Computed values

Q: What does PBE give for MnFe2Au (space group Pmm2) (remark: not the ground state)?
A: The volumetric mass density is 10.84 g cm⁻³, the avg. NN distance rNN is 2.563 angstrom, the unit-cell parameter a is 2.999 angstrom, the b-axis lattice constant is 3.035 angstrom, the lattice parameter c is 6.120 angstrom and the mean first-shell distance ⟨R⟩ for the Fe site is 2.692 angstrom.

Q: What does SevenNet-0+D3(BJ) (machine-learned potential) give for 3R-GaSe (+1.6% biaxial strain in the (0001) plane)?
A: The E(ε) − E(0) is 3.919 meV/atom and the half-trace of the in-plane stress tensor (compression negative) is 1.527 GPa.